First-principles data

1. In$_3$Pd$_4$ [I4/mmm], using the Ag$_4$In$_3$ cell parameters: DFT (PBEsol) (remark: doubtful) density of states within about 0.2 eV of the Fermi energy 0.420 states/eV per atom
2. Pt$_2$Mo [P6/mmm]: DFT (LDA) density of states within about 0.2 eV of the Fermi energy 0.743 states/eV per atom, ⟨v$_F$⟩ 5.179 10⁵ m/s
3. ordered CuIn$_{0.5}$Al$_{0.5}$S$_{1.5}$Te$_{0.25}$Se$_{0.25}$ [P1]: DFT (r2SCAN) V/N 21.1 Å^3/atom
4. orthorhombic Mo$_2$C, (100)-plane biaxial strain: +1%: HISS V/N 12.2 Å^3/atom